The reaction Ta(NMe2)5 → Ta(NMe2)4* + NMe2* (Ta(NMe2)5 = pentakis(dimethylamido)tantalum) at a full inhibitor layer of aniline (bound by aniline → C6H6N* + ½ H2; 2.0 per nm²), less one molecule per cell, on bare W(110) (1.48 nm² cell) was studied in r2SCAN+rVV10 (remark: not checked against measurements; a lower path may exist), where its transition-state energy relative to the separated reactants equals -0.36 eV, its activation barrier from the adsorbed state equals 0.90 eV and its ΔETS = ETS(with inhibitor) − ETS(without inhibitor), best site on each surface equals 2.18 eV. Within optB88-vdW//r2SCAN+rVV10, the reaction MoCl5 → MoCl5* (between the inhibitors) at a full inhibitor layer of butanal (bound by butanal → C4H7O* + ½ H2; 3.8 per nm²) on bare Ru(0001) slab (1.57 nm² cell) (remark: not checked against measurements; the top may be a constrained point on the way into the layer) is found to have a transition-state energy relative to the separated reactants of -1.18 eV. The reaction O-[C4H12NSi]* + Hf(NO3)4 → O-Hf(NO3)3* + [C4H12NSi]NO3 at a full inhibitor layer of bis(dimethylamino)dimethylsilane (bound by SiMe2(NMe2)2 + H* → SiC4H12N* + C2H7N; 2.1 per nm²) on amorphous SiO2 surface with an OH density of 4.1 nm⁻² (1.45 nm² cell) was studied in optB88-vdW//r2SCAN+rVV10 (remark: not checked against measurements; one patch of a glass that a learned potential made; the slab has a lower form), where its transition-state energy relative to the separated reactants equals 1.53 eV, its activation barrier from the adsorbed state equals 2.28 eV, its reaction energy before product desorption, relative to the separated reactants equals -0.01 eV and its reaction energy between isolated reactants and isolated products equals 0.47 eV. The reaction [C5HF6O2]* + HfCl4 → Cl* + [C5HF6O2]HfCl3 at a full inhibitor layer of hexafluoroacetylacetone (enol) (bound by Hhfac + NH2* → C5HO2F6* + NH3; 1.7 per nm²), less one molecule per cell, on amorphous Si3N4 with 4.3×10¹⁴ cm⁻² NH2 and 4.3×10¹⁴ cm⁻² NH (1.16 nm² cell) was studied in r2SCAN+rVV10 (remark: not checked against measurements; from a constrained structure, not a true saddle; its edge-sharing tetrahedra may be unusually reactive; one patch of a glass that a learned potential made; other bonds change too; the slab has a lower form), where its transition-state energy relative to the separated reactants equals 0.24 eV and its activation barrier from the adsorbed state equals 2.11 eV. Within r2SCAN+rVV10, the reaction O-H* + MoO2Cl2 → O-MoO2Cl* + HCl at a full inhibitor layer of 1-octanethiol (bound by OctSH + OH* → C8H17S* + H2O; 4.5 per nm²) on amorphous Al2O3 surface with an OH density of 7.2 nm⁻² (1.11 nm² cell) (remark: not checked against measurements; an unconfirmed saddle; one patch of a glass that a learned potential made; the slab has a lower form) is found to have a transition-state energy relative to the separated reactants of 1.25 eV and an activation barrier from the adsorbed state of 1.66 eV. Within rev-vdW-DF2//r2SCAN+rVV10, the reaction [C6H6N]* + Mo(C6H6)2 → [C6H6N]Mo(C6H6)* + C6H6 at a full inhibitor layer of aniline (bound by aniline → C6H6N* + ½ H2; 4.5 per nm²) on bare TiN(100) (1.78 nm² cell) (remark: not checked against measurements; a structure isn't fully relaxed; from a constrained structure, not a true saddle) is found to have a transition-state energy relative to the separated reactants of 5.36 eV and an activation barrier from the adsorbed state of 5.90 eV.